trigonal HfPdNiAl (space group No. 164), (10-10) slab, 10.8 Å thick by MACE-MPA-0 (machine-learned potential) -> γ_surf 2.08 J m⁻²
hexagonal Zr4RuAlC2 (space group No. 187), (11-20) slab, 6.5 Å thick by GGA-PBEsol -> γ_surf 2.07 J m⁻²
monoclinic ordered Ge0.5Si0.5O2 (space group No. 14), (001) slab, 9.4 Å thick by SevenNet-l3i5+D3(BJ) (machine-learned potential) -> γ_surf 1.95 J m⁻²
Ta5Ru (space group P4/mmm), (110) surface, 9.1 Å film by HSE (remark: doubtful: it includes the strain energy of another functional's geometry) -> γ_surf 2.85 J m⁻²